Calculated properties

Formula; Symmetry; System; Method; Remark; Highest phonon wavenumber at q = 0 (without LO–TO splitting) [1/cm]
C2H2Cl4; P21/c; at 2 GPa; r²SCAN+D3(BJ); without LO-TO splitting; 3121
NiAg6; I4/mmm; -; PBEsol; without LO-TO splitting; 220
Mo1 Rb4 S4; P-43m; -; PBEsol; without LO-TO splitting; 367
PbCdSn2Se4; P2/m; -; PBEsol; without LO-TO splitting; 152
Ag2 Sr1 Te2; C2/c; -; PBEsol; without LO-TO splitting; 182
Ir1 Ti3; Fm-3m; -; PBEsol; "not the ground state; without LO-TO splitting"; 233
Cd1 K2 P2 Rb2; R-3m; -; PET-OMat-S (machine-learned potential); without LO-TO splitting; 324
Al2 Co1 Cu1; Cmme; -; PBEsol; without LO-TO splitting; 523